Simulation summary

| Crystal | Symmetry | Theory | Enthalpy of formation [eV atom⁻¹] |
|---|---|---|---|
| Zr10N8H | P-1 | DFT-r2SCAN | -1.70 |